{"formula": "Ba2SiN2", "sg": "Cmce", "case": "at 300 K", "xc": "DFT-r2SCAN", "remark": "metallic, and in good metals electrons carry most of the heat; the lattice part leaves out scattering by electrons, so may be too high", "lattice thermal conductivity within one 100 nm grain (a) [W/(m K)]": 1.8, "lattice thermal conductivity within one 100 nm grain (b) [W/(m K)]": 1.4, "lattice thermal conductivity within one 100 nm grain (c) [W/(m K)]": 1.2}
{"formula": "ferroelectric LiTaO3", "xc": "DFT-r2SCAN", "largest shear thickness coupling k2 [%]": 26.7, "largest clamped film e31f [C/m²]": 2.83, "largest harvesting figure [GPa]": 22.7}
{"formula": "Sr3BiP", "sg": "#62", "xc": "r²SCAN+rVV10", "vibrational free energy (50 K) [meV/atom]": 20, "vibrational free energy (100 K) [meV/atom]": 13, "vibrational free energy (200 K) [meV/atom]": -17, "vibrational free energy (298 K) [meV/atom]": -57, "vibrational free energy (600 K) [meV/atom]": -226, "vibrational free energy (1000 K) [meV/atom]": -509}
{"formula": "SrMnAsF", "sg": "#129", "case": "temp. 300 K", "xc": "DFT-r2SCAN", "cubic forces at classical thermal displacements percent of harmonic": 20, "four phonon percent of heat carrying phonons scattering": 7, "tunnelling percent of conductivity": 2}
{"formula": "CaYAsSe", "sg": "#160", "xc": "r²SCAN+rVV10", "mean phonon frequency (Ca) [cm-1]": 181, "mean phonon frequency (Y) [cm-1]": 143, "mean phonon frequency (As) [cm-1]": 159, "mean phonon frequency (Se) [cm-1]": 132}
{"formula": "FePt3O8", "sg": "P63mc", "case": "at 600 K", "xc": "DFT-r2SCAN", "median speed (heat carriers along the best direction) [km/s]": 2.4, "median lifetime (heat carriers along the best direction) [ps]": 14}
{"formula": "Ba2BiAlS5", "sg": "#36", "xc": "r²SCAN+rVV10 and r²SCAN", "remark": "signs depend on the cell's orientation", "piezoelectric strain coefficient (d15) [pC/N]": 8.8, "piezoelectric strain coefficient (d24) [pC/N]": -3.1, "piezoelectric strain coefficient (d31) [pC/N]": 0.6, "piezoelectric strain coefficient (d32) [pC/N]": 6.1, "piezoelectric strain coefficient (d33) [pC/N]": -4.6}
{"formula": "phenakite-type Li2BeF4", "xc": "DFT-r2SCAN", "vibrational free energy (50 K) [meV/atom]": 74, "vibrational free energy (100 K) [meV/atom]": 73, "vibrational free energy (200 K) [meV/atom]": 65, "vibrational free energy (298 K) [meV/atom]": 50, "vibrational free energy (600 K) [meV/atom]": -31, "vibrational free energy (1000 K) [meV/atom]": -192}